Q: What does GGA-PBE give for a (111) film of Ta (about 10 Å thick)?
A: The length of lattice vector a is 4.694 Å, the average nearest-neighbor distance is 2.748 Å and the vertical height h between the lowest and highest atoms is 8.969 Å.